{"formula": "the reaction Hf(N(CH3)2)2(NH2)* → Hf(N(CH3)2)2* + NH2* on Hf/N-terminated HfN(100)", "xc": "rev-vdW-DF2", "remark": "the program warned about an electronic state", "Hf-N distance in the transition state (breaking bond) [Å]": 3.06, "magnitude of the transition state's imaginary frequency (rigid slab) [cm-1]": 184, "net Bader charge on the adsorbate in the transition state [e]": -0.86, "zero-point correction to the forward barrier [eV]": -0.05}